Calculated properties

compound, symmetry, system, theory, result
Hf₂PSe₂, "R-3m, #166", -, DFT (LDA), formation energy from the elements -1.36 eV/atom
anti-NiAs-type NbN, -, "under biaxial strain of +1% in the (11-20) plane, other dimensions fixed", DFT-PBEsol, lowest optical phonon frequency at Γ (imaginary shown as negative) 168.1 1/cm